* Mo (space group Im$\bar{3}$m), Ta$_{\mathrm{Mo}}$ center, periodic simulation cell of 108 sites: r2SCAN meta-GGA magnetic moment of Ta 0.00 μB
* RuSi (space group Pm$\bar{3}$m), Ta$_{\mathrm{i}}$ diffusion: r2SCAN meta-GGA magnetic moment of Ta (in the lowest state) 0 μB, relaxation volume (in the lowest state) 32.6 Å³, shortest Ta-Si distance (in the lowest state) 2.61 Å, shortest Ta-Ru distance (in the lowest state) 2.66 Å